When HgZnSeTe (P3m1) is calculated with PBEsol, the bulk modulus K is 51 GPa.
We ran PBE on a neutral Sb interstitial in Rb4FeSbCl12 (P4/mmm) (36-atom cell) and found that its maximum change in position of a host atom is 0.767 Å.
We ran MACE-MPA-0 (machine-learned potential) on Li3Mg2 (C2/m) and found that its E_f is -0.04 eV per atom.
We ran PBEsol on CdAlGaSe₄ (I4̄) and found that its V/N is 25.2 Å³ per atom.
We ran PBE+D3(BJ) on a two-dimensional structure of edgarbaileyite (Hg₆Si₂O₇) (1 monolayer) and found that its cleavage energy Ecl is 1.22 J/m2.
When ZrHf₂O₆ (C222) is calculated with PBEsol, the V/N is 24.8 Å³ per atom.
We ran LDA on the (110) surface of 3C-SiC (F-43m) (7.8 Å film, hydrogen-capped) and found that its ionization potential is 5.26 eV.
When a neutral V_Sn center in half-Heusler MgCuSn (24-atom host supercell) is calculated with RPBE (remark: doubtful), the density of electronic states g(E) within roughly 0.4 eV on either side of the Fermi level is 0.369 states/eV per atom.
We ran r2SCAN on the (111) facet of NbCd₃ (Pm3̄m) (9.8 Å thin film) and found that its density of electronic states g(E) within roughly 0.2 eV on either side of the Fermi level is 0.867 states/eV per atom.
When TiSiC₂ (P3m1) is calculated with PET-OMat-S (machine-learned potential) (remark: without LO-TO splitting), the highest-frequency Γ mode without LO–TO splitting is 806 1/cm.
We ran PBEsol on the (111) facet of L12 MnNi₃ (Pm3̄m) (4.0 Å thin film) and found that its density of electronic states g(E) within roughly 0.2 eV on either side of the Fermi level is 1.248 states/eV per atom, its near-EF spin polarization is -39.88 % and its maximum spin magnetic moment on a single atom is 3.447 μ_B.
We ran PBE+D3(BJ) on a Ga_Sn center (site 4 of 4) in Sn₂S₃Se (P3m1) (on 1 of 12 sublattice sites) and found that its substitution energy is 0.89 eV.
When KSbSe₂ (P2/c) is calculated with PET-OMat-S+D3(BJ) (machine-learned potential), the frequency of the lowest Γ-point optical mode (negative values denote imaginary frequencies) is 19.67 1/cm.
When Sr (Fm-3m) is measured, the work function is 2.74 eV (approximate, photoelectric threshold). We ran AM05 on the (311) facet of body-centered cubic Sr (8.0 Å thin film) and found that its workfunction is 0.93 eV.
When a two-dimensional structure of Sn₃S₅Se (Cm) (2-layer stack) is calculated with PBE+D3(BJ), the mean nearest-neighbor separation is 2.595 Å, the separation of the outermost nuclei along the surface normal is 9.017 Å and the average layer spacing d_avg is 5.872 Å.
We ran PBEsol on a neutral Ge_Co center (4-fold site) in Ti₄Co₇Ge₆ (Im3̄m) (34 atoms per supercell, pure elements as reference) and found that its defect formation enthalpy ΔHf is 1.60 eV.